Computed values

Formula & Space group & Case & Method & Remark & Result \\
\hline
m-HfO$_2$ & - & $\mathrm{Sr_{Hf}}$–$\mathrm{Ti_{Hf}}$, charge -1, spin 1/2, about C1 symmetry & PBEsol on HSE06 geometries & this charge is never the stable one & net spin magnetization summed over all Hf sites -0.01 electrons; net spin magnetization summed over all O sites 1.01 electrons; net spin magnetization summed over all Sr sites 0.01 electrons; net spin magnetization summed over all Ti sites -0.01 electrons \\
Hf1 O4 Zr1 & Pc & $\mathrm{Rh_{Hf}}$ center, polar orthorhombic phase, Hf and Zr in alternate (001) planes, charge +1, spin 1, about C1 symmetry & DD-PBE0 on HSE06 geometries & - & net spin magnetization summed over all Hf sites 0.00 electrons; net spin magnetization summed over all O sites 0.91 electrons; net spin magnetization summed over all Rh sites 1.08 electrons; net spin magnetization summed over all Zr sites 0.01 electrons \\
hafnon (HfSiO$_4$) & - & $\mathrm{La_{Hf}}$ center, charge 0, spin 1/2, about C1 symmetry & hybrid DFT (HSE06) & the defect's images may have set the spin's place & net spin magnetization summed over all Hf sites -0.02 electrons; net spin magnetization summed over all La sites 0.00 electrons; net spin magnetization summed over all O sites 1.03 electrons; net spin magnetization summed over all Si sites -0.01 electrons \\